Simulation summary

At the vdW-DF3-opt1 level, a (100) slab of Mg2InBi (Pmmn, No. 59) (d_slab = 8.0 Å) (remark: doubtful: it includes the strain energy of another functional's geometry) shows a surface energy of 0.4 J/m2. At the HSE06 hybrid DFT level, a (0001) slab of Co (P6/mmm, No. 191) (d_slab = 4.0 Å) (remark: doubtful: it includes the strain energy of another functional's geometry) shows a surface energy of 1.7 J/m2. Measurements on Co (phase not stated) find a mean surface energy of 2.282 J/m² (high temperature, printed temperature unit doubtful). At the r2SCAN meta-GGA level, a (11-20) slab of NiCuAl3 (R3m, No. 160) (d_slab = 4.2 Å) shows a surface energy of 1.5 J/m2. According to GGA-PBEsol, a (110) slab of TiTaWRu (P4mm, No. 99) (d_slab = 8.9 Å) has a surface energy of 3.0 J/m2. At the HSE06 hybrid DFT level, a (100) slab of LaAg2Si2 (I4/mmm, No. 139) (d_slab = 6.4 Å) (remark: doubtful: it includes the strain energy of another functional's geometry) shows a surface energy of 1.4 J/m2. At the HSE06 hybrid DFT level, a (100) slab of Tl2ZnF4 (I4/mmm, No. 139) (d_slab = 10.3 Å) shows a surface energy of 0.3 J/m2. At the GGA-PBEsol level, the (110) surface of HfPt2Au (P4/mmm) (7.3 Å film) shows a surface energy of 1.5 J/m2. At the r2SCAN meta-GGA level, the (100) surface of RaAgSF (P4/nmm) (6.4 Å film) shows a surface energy of 0.6 J/m2. At the MACE-MPA-0 (machine-learned potential) level, the (010) surface of Zr3Ir2NiZnAl2 (Amm2) (6.1 Å film) shows a surface energy of 2.0 J/m2. At the r2SCAN meta-GGA level, a (100) slab of SrCo2Ga2 (P4/nmm, No. 129) (d_slab = 4.2 Å) (remark: doubtful: it includes the strain energy of another functional's geometry) shows a surface energy of 0.8 J/m2. According to r2SCAN meta-GGA, a (10-10) slab of NbMo2 (P-3m1, No. 164) (d_slab = 7.8 Å) has a surface energy of 3.1 J/m2. At the SCAN level, a (110) slab of cubic AlAs (d_slab = 8.0 Å) (remark: doubtful: it includes the strain energy of another functional's geometry) shows a surface energy of 0.9 J/m2.